We ran MS0 on the (100) surface of Nb2Se in C2/m (13.9 Å film) and found that its workfunction is 3.89 eV. When a slab cut parallel to the (100) plane of AuPd (~9 Å thick ({0001} of the parent hexagonal lattice), outermost Au replaced by Ag) is calculated with r2SCAN meta-GGA, the workfunction is 4.87 eV. We ran DFT (PBEsol) on a (0 1 0)-oriented orthorhombic BiGaSr surface in Pnma, no. 62 (slab thickness = 9.7 Å) and found that its workfunction is 3.73 eV. When a slab cut parallel to the (112̄0) plane of VWZr₂C₄ (thickness ≈ 8 Å, Nb substituted for the outermost Zr) is calculated with HSE12s (remark: doubtful: the cells may differ in a second way, such as a distortion that only some of them made, so their differences needn't come from the stated change), the workfunction is 4.02 eV. When a (1 0 0)-oriented tetragonal IrNbSr surface in P4/nmm, no. 129 (slab thickness = 4.5 Å) is calculated with r2SCAN meta-GGA, the workfunction is 2.37 eV. When a (0 0 1)-oriented monoclinic Cu₃Ag₂Co₂ surface in C2/m, no. 12 (slab thickness = 11.8 Å) is calculated with r2SCAN meta-GGA, the workfunction is 3.96 eV. We ran rev-vdW-DF2 on an ultrathin sheet of monoclinic CrHfS₂Te₂ in P2/m, no. 10 (layer count 2) and found that its workfunction is 5.44 eV. When a (0 1 0)-oriented orthorhombic Bi₃Ni surface in Pnma, no. 62 (slab thickness = 4.1 Å) is calculated with r2SCAN meta-GGA (remark: doubtful: the k-mesh, or the interpolation on it, may be too coarse), the workfunction is 4.06 eV. We ran DFT (PBEsol) on a (0 1 0)-oriented orthorhombic Ga₂Co₃Mn surface in Cmmm, no. 65 (slab thickness = 11.9 Å) and found that its workfunction is 4.88 eV. When a (1 1 0)-oriented tetragonal Fe₄MoV₅ surface in P4/mmm, no. 123 (slab thickness = 4.1 Å) is calculated with vdW-DF2 (remark: doubtful), the workfunction is 4.76 eV. We ran HSE06 hybrid DFT on the (110) surface of TaWMo in I4mm (13.5 Å film) and found that its workfunction is 4.68 eV. When a (112̄0)-oriented rhombohedral AlZnBa₂ surface in R3m, no. 160 (slab thickness = 6.7 Å) is calculated with r2SCAN meta-GGA, the workfunction is 2.61 eV. We ran r2SCAN meta-GGA on the (100) surface of SrRuFeGe2 in I-4m2 (8.2 Å film) and found that its workfunction is 3.92 eV. We ran r²SCAN+D3(BJ)+SOC on the (001) surface of Pt5Cu6Zn in Immm (17.1 Å film) and found that its workfunction is 5.17 eV. When a slab cut parallel to the (100) plane of In₅Ag₁₂Au₂ (film thickness ~13 Å, plane indexed on the ordered lattice, Al replacing the outermost In atoms) is calculated with r2SCAN meta-GGA, the workfunction is 4.34 eV. When a (112̄0)-oriented hexagonal ordered Ba₀.₅Ca₀.₅As surface in P6̄m2, no. 187 (slab thickness = 11.8 Å) is calculated with r²SCAN+D4 (remark: doubtful), the workfunction is 2.80 eV. When the (11-20) surface of δ-Al3Ni2 in P-3m1 (6.0 Å film) is calculated with HSE06 hybrid DFT, the workfunction is 4.70 eV. We ran v2-sregTM on the (11-20) surface of BaAgF6 in R-3m (3.8 Å film) and found that its workfunction is 7.46 eV. We ran DFT (PBEsol) on a (1 0 1)-oriented tetragonal InAu₄Sc₅ surface in P4/mmm, no. 123 (slab thickness = 13.2 Å) and found that its workfunction is 3.75 eV. When the (10-11) surface of Sc2C in R-3m (14.1 Å film) is calculated with HISS, the workfunction is 3.09 eV. When an ultrathin sheet of monoclinic Mo₄NbSSe₉ in Cm, no. 8 (layer count 2) is calculated with HSE06+D3(BJ) (remark: doubtful), the workfunction is 5.79 eV. When the (110) surface of ScIrCoGa in F-43m (6.4 Å film) is calculated with HSE06 hybrid DFT (remark: doubtful: the cells may be in different spin or electronic states, so their differences needn't come from the stated change), the workfunction is 3.92 eV. When a (101̄0)-oriented rhombohedral CdPb₃S₂Se₂ surface in R3̄m, no. 166 (slab thickness = 3.6 Å) is calculated with DFT (PBEsol), the workfunction is 4.33 eV. When a (0 0 1)-oriented monoclinic TcRb₂Br₂I₄ surface in C2/m, no. 12 (slab thickness = 18.9 Å) is calculated with DFT-LDA (remark: doubtful: a label or description may not fit the structure that was computed), the workfunction is 5.37 eV.